We ran PBEsol on HSE06 geometries on the H–In complex (H_i–In_Sn) in rutile tin dioxide (charge +1, spin 1/2, about C1 symmetry, nucleus: Sn with 6 O at 2.04 to 2.09 Å, 4.91 Å from the atom with the most spin) and found that its N↑ − N↓ in the atom's Voronoi cell is -0.001 electrons.
When an O atom (bonded to 2 In and 1 Ga; to 3 In and 1 Ga without the defect; 2.72 Å from the defect) at an O vacancy (charge 0; the missing O was bonded to 1 In and 2 Ga; nearest metals In at 1.5 Å, Ga at 1.9 Å, In at 3.2 Å, Ga at 3.2 Å and Ga at 3.4 Å) in non-crystalline In-Ga oxide of metal composition In:Ga = 2:1 is calculated with LAK on r2SCAN geometries (remark: such values missed their lab check; a learned potential made the glass; includes a lasting rearrangement of the glass), the C_Q(¹⁷O) is 4.98 MHz.
When a surface Si atom (bonded to N and 2 Si, and to O of the adsorbate; 1.6 Å below the adsorbate-free surface's top heavy atom) beside reacted HCOOH (inserted into a surface Si-Si bond) on Si(100)-(2×1), with one NH2 and one H on each dimer, and every NH2 on the same side of the row (coverage 0.85 per nm²) is calculated with r2SCAN+rVV10 (remark: other products may be lower), the Si–N bond length is 1.71 Å, the shortest Si–Si bond length is 2.33 Å, the d_max(Si–Si) is 2.37 Å and the silicon–oxygen bond distance to the adsorbate is 1.67 Å.
We ran r2SCAN ΔSCF on r2SCAN+rVV10 geometries on an F atom (bonded to N; one of 3 alike) of intact adsorbed NF3 on bare (-111) surface of monoclinic ZrO2 (surface concentration Γ = 0.75 nm⁻²) (remark: not checked against measurements; at best metastable, as a reacted form is lower; less sure, as electrons probably drifted into a level that the hole pulls down) and found that its ΔBE(F 1s) vs. F bonded to N in NF3(g) is -1.00 eV and its F 1s BE shift due to final-state effects, referenced to F bound to N in NF3 vapor is -1.94 eV.
We ran ωB97X-D3(BJ) on an intermediate of the gas-phase ligand exchange Hf(N(CH3)2)4 + Al(CH3)2Cl → Hf(N(CH3)2)3Cl + Al(N(CH3)2)(CH3)2 (spin multiplicity 1, containing both the breaking and the forming bonds) and found that its entropy relative to the separated reactants at 298 K and 1 bar is -219.7 J/(mol K) and its q_Hirshfeld (first reactant fragment) is 0.14 e.
When an O vacancy with one H 2.9 Å away (charge 0; as H on metal; the missing O was bonded to 3 In and 1 Zn; the metals nearest to the vacant site are In at 2.1 Å, In at 2.2 Å, Zn at 2.3 Å, In at 2.3 Å and In at 3.6 Å) in non-crystalline In–Ga–Zn oxide with [In]:[Ga]:[Zn] = 4:1:1 is calculated with LAK on r2SCAN geometries (remark: not checked against measurements; a learned potential made the glass; it may ionize in a larger cell; this form is never the stable one in HSE06), the standard deviation of the full EPR spectrum due to In, Ga and H hyperfine splittings is 307.3 mT, the second-moment width √M2 of the full In, Ga and H ESR hyperfine envelope omitting the nucleus with the largest share of M2 is 46.4 mT and the participation ratio (PR) of the spin density as a fraction of a roughly 170-atom cell is 0.067.
We ran PBEsol + non-self-consistent spin-orbit coupling on rescaled r2SCAN geometries on a free-standing [100] nanowire (d = 0.83 nm) of zirconium disilicide (space group Cmcm, orthorhombic) (12 atoms/cell, cell formula Zr4Si8, 300 K, I ∥ wire axis) (remark: not checked against measurements; partly reconstructed from the ideal cut) and found that its conductance in the ballistic limit is 2.18 G₀, its conductance per unit cross-section in the ballistic limit is 0.315 ×10¹⁵ S/m², its ratio of ballistic conductance per cross-sectional area to that of the bulk is 0.927 and its conductivity ratio σ/σ_bulk assuming equal, constant relaxation times is 0.489.
When a bilayer of GaSe-type GaInTe2 (Te-Ga-In-Te from the bottom) on GaSe-type GaInTe2 (Te-In-Ga-Te from the bottom) in AbbA BaaB stacking (stacking notation starts at the bottom, capitals mark anions) is calculated with LDA (remark: not checked against measurements), the vertical separation between the closest atomic planes of neighboring layers is 3.266 Å, the interlayer shear mode frequency in the rigid-layer approximation is 12.8 cm-1 and the rigid-layer compressional mode frequency is 23.0 cm-1.
We ran r2SCAN+rVV10 on a Ga atom (in Cl3Ga; bonded to 3 Cl, and to O of the surface; one of 2 alike) of reacted Ga2Cl6 (split into 2 × Cl3Ga (on O)) on hydroxylated α-Al2O3(0001) (15.3 bridging OH/nm²) (surface concentration Γ = 0.73 nm⁻²) (remark: other products may be lower) and found that its shortest Ga–Cl bond is 2.16 Å, its distance from Ga to its farthest bonded Cl neighbor is 2.17 Å, its length of the Ga-O bond to the substrate is 1.94 Å and its z − z(top heavy atom of the adsorbate-free surface) is 2.1 Å.
We ran ωB97M-V/SMD//B3LYP-D4 on water attack on cluster-modeled SiO2 (Si(OSiH3)(OH)2-OSiH3) with Si-O bond rupture in aqueous solution (no further explicit waters, etchant at 1 mol/L, associative path) (remark: this method missed its lab check) and found that its gas-phase electronic contribution to the activation free energy at 25 °C is 95.1 kJ mol⁻¹, its implicit-solvent correction to the activation free energy at 25 °C is 13.6 kJ mol⁻¹, its zero-point energy contribution to the Gibbs free energy of activation at 25 °C is 3.2 kJ mol⁻¹, its ΔH_therm contribution to ΔG‡(25 °C) is -5.8 kJ mol⁻¹ and its entropy term (-TΔS) of the free energy barrier at 25 °C is 37.1 kJ mol⁻¹.
We ran rev-vdW-DF2//r2SCAN+rVV10 on the reaction OH* + MeOH → OMe* + H2O (surface group's replacement) on hydroxylated anatase TiO2(001) (4.7 terminal OH nm⁻²) (1.28 nm² slab cell) (remark: not checked against measurements) and found that its ΔE‡ (from the adsorbed state) is 0.55 eV, its apparent barrier referenced to separated reactants is -0.24 eV, its reverse barrier from the adsorbed products is 0.19 eV and its overall barrier height, largest energy difference between any state and a later, higher one, counting desorption is 0.57 eV.
When an N dangling bond (backed by two Si) with added H near the interface of Si3N4 on the polar faces of Al0.25Ga0.75N (2.6 Å into the amorphous Si3N4 from interface 2, the N face, (000-1), of Al0.25Ga0.75N against Si3N4) is calculated with HSE06 (remark: one site in one model; a lower structure may be missing; a form with H as a separate proton is probably lower; not checked against measurements), the H binding energy, EF at the top of the Al0.25Ga0.75N valence band, reference interstitial H 5.7 Å into amorphous Si3N4, positive when bound is -2.54 eV.
We ran PBEsol on r2SCAN geometries on Cd migration by the vacancy mechanism in Rh (space group Fm-3m) (on Rh's site, paired with a vacancy of Rh) (remark: not checked against measurements) and found that its Em (3D) is 2.05 eV, its maximum saddle-point energy of the dopant-moving jumps, with the lowest dopant–vacancy pair as zero is 0.95 eV and its solute–vacancy binding energy (positive = attractive) is 0.31 eV.
We ran LAK on r2SCAN geometries on a Ga atom (bonded to 4 O at 1.82 to 1.88 Å) (the highest in coupling of 3 such) in non-crystalline In–Ga–Zn oxide with [In]:[Ga]:[Zn] = 1:4:1 (pristine structure from quench run 3) (remark: such values missed their lab check; a learned potential made the glass) and found that its C_Q(⁷¹Ga) is 20.9 MHz.
When a C atom (bonded to 3 H and N; one of 8 alike) of intact adsorbed Ti(NMe2)4 on bare GaAs(110) (coverage 0.74 per nm²) is calculated with HSE06 ΔSCF on r2SCAN+rVV10 geometries (remark: not checked against measurements), the C 1s BE shift, ref. C bonded to 3 H and N in gaseous Ti(NMe2)4, averaged over 8 such atoms is 0.35 eV.
When the Li–Zr complex (Li_i–Zr_Si) in alpha-quartz silica (space group P3221, trigonal) (charge 0, spin 1/2, about C2 symmetry, nucleus: Si with 4 O at 1.59 to 1.62 Å, 3.2 Å from the atom with the most spin, mean of 2 alike) is calculated with PBEsol on HSE06 geometries (remark: the isotropic part lacks core polarization), the Fermi-contact hyperfine coupling a for silicon-29 is 0.77 MHz and the anisotropic part b of the silicon-29 hyperfine interaction (where A∥ = a + 2b) is -0.31 MHz.
We ran r2SCAN on a Si vacancy with added 3 H near the interface of pseudomorphic Si0.75Ge0.25 on Si(001) (3.4 Å from interface 1 on the Si side) (remark: one site in one model; a nearby site is lower; a lower state of another sort isn't counted; not checked against measurements) and found that its binding energy (positive if bound) relative to 3 separate atoms of interstitial H 6.8 Å into the Si (Fermi level at the VBM of Si0.75Ge0.25) is 6.14 eV.
We ran r2SCAN+rVV10 with spin–orbit coupling on an adatom of F on free-standing puckered monolayer GeSe (remark: one charge is never the lowest in HSE06 (negative U); such values missed their lab check) and found that its transition level ε(+/0) measured from the VBM is 0.54 eV, its transition level ε(+/0) measured down from the CBM is 1.03 eV, its absolute (+1/0) transition level (vacuum level = 0) is -4.43 eV, its transition level ε(0/−) measured from the VBM is 0.45 eV, its transition level ε(0/−) measured down from the CBM is 1.11 eV and its absolute (0/-1) transition level (vacuum level = 0) is -4.52 eV.
We ran PBEsol ΔSCF on r2SCAN+rVV10 geometries on an N atom (bonded to 2 H and C, and to Ti of the surface) of intact adsorbed MeNH2 on clean TiN(100) (surface concentration Γ = 0.86 nm⁻²) (remark: not checked against measurements) and found that its core-level N 1s binding-energy shift (relative to N bonded to 2 H and C in gaseous MeNH2, after adding the adsorbate-free surface's work function) is -1.42 eV.
When the reaction of the F⁻ anion with SiH2(GeH3)–GeH3 (model compound for SiGe) that cleaves the Si–Ge linkage in water (2 extra explicit H2O, [etchant] = 1 M, associative pathway) is calculated with ωB97M-V/C-PCM//B3LYP-D4 (remark: this method missed its lab check; the change with temperature is unreliable; ωB97M-V's barriers for Ge and SiGe are far above those from measured etch rates), the log10 of the reaction rate per bond in 1/s from the Eyring equation at 80 °C with 1 M etchant is 3.4.
When [TeF4(OH)]⁻ dissolved in water (SPY-5, singlet) is calculated with B3LYP-D4/C-PCM with 12 explicit outer waters, the Te–F bond length (avg.) is 2.077 Å, the d_avg(Te–OH) is 1.920 Å, the number of solute–H···OH₂ hydrogen bonds to the outer waters is 1 and the number of hydrogen bonds accepted from outer-sphere water molecules is 6.
We ran LDA on wurtzite GaN with Zn on 8.33% of the cation sites and Zr on 8.33% of the cation sites ((0001) film at +2% biaxial strain, one quasi-random Ga40Zn4Zr4N48 cell, single domain) (remark: not checked against measurements) and found that its e33 piezoelectric coefficient is 1.57 C m⁻², its e31 piezoelectric coefficient is -0.35 C m⁻², its e15 piezoelectric coefficient is -0.21 C m⁻² and its effective piezoelectric stress coefficient e31,f of a clamped film is -0.88 C m⁻².
We ran TASK on V_Si near the Al2O3/4H-SiC(0001) interface (Si-face 4H-SiC (0001) with Al2O3, interface 1, site 0.8 Å inside the 4H-SiC bonded to 3 C atoms and 1 O atoms) (remark: one site in one model; a metastable level in HSE06; the defect moves or rebonds away from this site; includes a wider rearrangement of the stack; a broken-symmetry spin state; the same calculation in HSE06 missed its lab check) and found that its thermodynamic charge-state transition energy (0/-1) measured from the valence band top of 4H-SiC is 0.49 eV.
When the aqueous cleavage of the In-P bond of In(OH)2(H2O)-PH2 (a cluster model of InP) by water (no further explicit waters, etchant at 1 mol/L, hydrolysis) is calculated with r2SCAN-D4/SMD//B3LYP-D4 (remark: this method missed its lab check; the metal has fewer neighbors than in many solids, so may react far more easily than its film; the metal may hold too few waters; ωB97M-V's barriers on metals are below measured ones), the Gibbs free energy of activation ΔG‡ at 25 °C for the greatest climb from the reactants or any previously reached minimum is 87.0 kJ mol⁻¹ and the decadic logarithm of the Eyring–Polanyi rate per bond in s⁻¹ at 25 °C in neat water is -2.4.